crystal  symmetry  case  method  remark  E_form [eV per atom]
Ni4CuAgPb2  Pmm2  1/1 superlattice  vdW-DF2  doubtful: it includes the strain energy of another functional's geometry  0.36